Calculated properties

Within r²SCAN+rVV10, a-Si–Y–O–N (26.9 at.% Si, 11.5 at.% Y, 42.5 at.% O and 19.1 at.% N) (remark: a learned potential made the glass) is found to have an electronic dielectric constant of 3.35 and a static dielectric constant of 9.99.